Computed values

transition-state theory on r2SCAN+rVV10 gives the reaction Hf(NMe2)4 → C8H23HfN4* + H* (by C-H scission; Hf(NMe2)4 = tetrakis(dimethylamido)hafnium) at a full inhibitor layer of acetylacetone (enol) (bound by Hacac → C5H7O2* + ½ H2; 2.4 per nm²), less one molecule per cell, on clean Pt(111) (supercell area 1.67 nm², p_gas = 10 Pa) (remark: not checked against measurements; with estimated vibrations) an Ea(from adsorbed state, 250 °C) in the Arrhenius rate law of 0.29 eV, a base-10 logarithm of the Arrhenius A factor for reaction from the adsorbed precursor state in s⁻¹ at 250 °C of 9.2, a lg(k/s⁻¹) for the reaction starting from the adsorbed state, 250 °C of 6.4, a base-10 logarithm of the reverse rate coefficient in s⁻¹ at 250 °C of 5.4 and a log10 of the reaction probability at 250 °C of -0.9.
rev-vdW-DF2 predicts that cyclo[CH(SiCl)CHCHCHCH]* on Si-terminated C54-TiSi2(111) (remark: some starts fell apart, so it may be short-lived) has a net adsorbate charge (Bader partitioning of the electron density) of -0.16 e, a work function shift on adsorption at 1 adsorbate per 1.36 nm² of -0.25 eV and an upper end of the adsorbate's harmonic vibrational spectrum of 3137 cm-1.